| Crystal | Space group | Case | Theory | Remark | Isotropic ¹³C hyperfine coupling constant [MHz] | Axial component b of the carbon-13 hyperfine tensor (A∥ = a + 2b) [MHz] | Voronoi spin population of the atom [electrons] |
|---|---|---|---|---|---|---|---|
| 4H-SiC | P63mc | Pd on Si's site, 4H polytype, charge -2, spin 1, on the hexagonal site of Si, about C3v symmetry, nucleus: C with 3 Si at 1.80 Å and 1 Pd at 2.14 Å, 2.14 Å from the atom with the most spin | PBEsol on HSE06 geometries | the ground state is unsure | -2.91 | -0.33 | 0.036 |
| diamond (C) | - | point defect Li<sub>C</sub>, charge +1, spin 1, about C3v symmetry, nucleus: C with 3 C at 1.47 to 1.52 Å and 1 Li at 1.73 Å, with the most spin, mean of 3 alike | DD-PBE0 on HSE06 geometries | may be spin-contaminated | 36.9 | 29.7 | 0.475 |